Simulation summary

gas-phase dissociative electron attachment e⁻ + 4-MeOC6H4NH2 → C7H8NO⁻ (SMILES COc1ccc([NH])cc1) + H, parent molecule: 4-methoxyaniline by r2SCAN-D4//ωB97X-D3(BJ) (remark: not checked against measurements) => thermochemical reaction threshold ΔE(0 K) 2.29 eV
electron-impact ion-pair formation from gas-phase In(NH2) giving In⁺ + NH2⁻ by r2SCAN-D4//ωB97X-D3(BJ) (remark: not checked against measurements) => thermochemical reaction threshold ΔE(0 K) 8.31 eV
SiI + I⁺ + 2e⁻ channel in the electron ionization of gas-phase SiI2 by PBE0-D3(BJ)//ωB97X-D3(BJ) (remark: not checked against measurements) => thermochemical reaction threshold ΔE(0 K) 13.24 eV
gas-phase dissociative ionization e⁻ + iPrOH → CH3CHOH⁺ + CH3 + 2 e⁻, parent molecule: isopropanol by B2GP-PLYP-D3(BJ)//ωB97X-D3(BJ) (remark: this method's mean absolute error is over its lab check's limit) => thermochemical reaction threshold ΔE(0 K) 10.24 eV
dissociation of an isolated ZrClBr3 molecule into ZrBr3 and Cl⁻ upon capture of a free electron by B2GP-PLYP-D3(BJ)//ωB97X-D3(BJ) (remark: not checked against measurements) => thermochemical reaction threshold ΔE(0 K) 1.44 eV
the gas-phase ion-pair formation e⁻ + SnCl3(OAc) → SnCl2(OAc)⁺ + Cl⁻ + e⁻ by B2GP-PLYP-D3(BJ)//ωB97X-D3(BJ) (remark: not checked against measurements) => thermochemical reaction threshold ΔE(0 K) 7.59 eV
gas-phase dissociative electron attachment e⁻ + HfF2(NMe2) → HfF(NMe2) + F⁻ by ωB97M-V//ωB97X-D3(BJ) (remark: not checked against measurements) => thermochemical reaction threshold ΔE(0 K) 3.35 eV
TaI2 + O⁺ + 2e⁻ channel in the electron ionization of gas-phase TaOI2 by ωB97M-V//ωB97X-D3(BJ) (remark: not checked against measurements; a ground state's spin is unsure) => thermochemical reaction threshold ΔE(0 K) 21.88 eV
the gas-phase dissociative electron attachment e⁻ + InH(NMe2)2 → In(NMe2)2 + H⁻ by ωB97M-V//ωB97X-D3(BJ) (remark: not checked against measurements) => thermochemical reaction threshold ΔE(0 K) 2.26 eV
the gas-phase ion-pair formation e⁻ + AlMe2Et → AlMeEt⁺ + CH3⁻ + e⁻ by CCSD(T)//ωB97X-D3(BJ) (remark: not checked against measurements) => thermochemical reaction threshold ΔE(0 K) 9.59 eV
the gas-phase dissociative ionization e⁻ + MoOF4 → MoF4⁺ + O + 2 e⁻ by CCSD(T)//ωB97X-D3(BJ) (remark: not checked against measurements; some of this molecule's thresholds have a large triples correction) => thermochemical reaction threshold ΔE(0 K) 15.54 eV
the gas-phase ion-pair formation e⁻ + Ti(SH)4 → Ti(SH)3⁺ + SH⁻ + e⁻ by ωB97M-V//ωB97X-D3(BJ) (remark: not checked against measurements) => thermochemical reaction threshold ΔE(0 K) 8.56 eV
gas-phase dissociative electron attachment e⁻ + GeH2Et → GeH2⁻ + C2H5 by B2GP-PLYP-D3(BJ)//ωB97X-D3(BJ) (remark: not checked against measurements) => thermochemical reaction threshold ΔE(0 K) 1.00 eV
gas-phase dissociative electron attachment e⁻ + BMe(OH) → BMe + OH⁻ by r2SCAN-D4//ωB97X-D3(BJ) (remark: not checked against measurements) => thermochemical reaction threshold ΔE(0 K) 3.86 eV
gas-phase dissociative electron attachment e⁻ + HfEt(NMe2)2 → HfEt(NMe2)⁻ + NMe2 by ωB97M-V//ωB97X-D3(BJ) (remark: not checked against measurements) => thermochemical reaction threshold ΔE(0 K) 3.65 eV
gas-phase dissociative ionization e⁻ + GeMe2(SiH3) → GeMe(SiH3)⁺ + CH3 + 2 e⁻ by PBE0-D3(BJ)//ωB97X-D3(BJ) (remark: not checked against measurements) => thermochemical reaction threshold ΔE(0 K) 9.92 eV
gas-phase dissociative ionization e⁻ + HfCl2(OMe)2 → HfCl2(OMe)⁺ + OCH3 + 2 e⁻ by PBE0-D3(BJ)//ωB97X-D3(BJ) (remark: not checked against measurements) => thermochemical reaction threshold ΔE(0 K) 12.17 eV
gas-phase dissociative ionization e⁻ + BMe3(NH3) → BMe2(NH3)⁺ + CH3 + 2 e⁻ by CCSD(T)//ωB97X-D3(BJ) (remark: not checked against measurements) => thermochemical reaction threshold ΔE(0 K) 8.74 eV
electron-induced breakup of a free CH3CHF molecule into structurally rearranged CH3CH⁺, a neutral fluorine atom and 2 outgoing electrons, parent molecule: 1-fluoroethyl radical by ωB97M-V//ωB97X-D3(BJ) (remark: not checked against measurements) => thermochemical reaction threshold ΔE(0 K) 12.42 eV
gas-phase dissociative electron attachment e⁻ + Ti(iPr)Cl3 → Ti(iPr)Cl2⁻ (rearranged) + Cl by PBE0-D3(BJ)//ωB97X-D3(BJ) (remark: not checked against measurements) => thermochemical reaction threshold ΔE(0 K) 2.83 eV
gas-phase dissociative ionization e⁻ + CoMe(CO)2 → CoMe(CO)⁺ + CO + 2 e⁻ by ωB97M-V//ωB97X-D3(BJ) (remark: not checked against measurements; unsure, as CCSD(T) disagrees) => thermochemical reaction threshold ΔE(0 K) 8.48 eV
gas-phase dissociative ionization e⁻ + Ru(CO)4(CNMe) → Ru(CO)4⁺ + CNMe + 2 e⁻, CNMe: methyl isocyanide by r2SCAN-D4//ωB97X-D3(BJ) (remark: not checked against measurements) => thermochemical reaction threshold ΔE(0 K) 9.46 eV
the gas-phase ion-pair formation e⁻ + RuF3(OH) → RuF2(OH)⁺ + F⁻ + e⁻ by ωB97M-V//ωB97X-D3(BJ) (remark: not checked against measurements; a ground state's spin is unsure) => thermochemical reaction threshold ΔE(0 K) 9.77 eV
gas-phase dissociative electron attachment e⁻ + InHMe2 → InHMe + CH3⁻ by r2SCAN-D4//ωB97X-D3(BJ) (remark: not checked against measurements) => thermochemical reaction threshold ΔE(0 K) 2.58 eV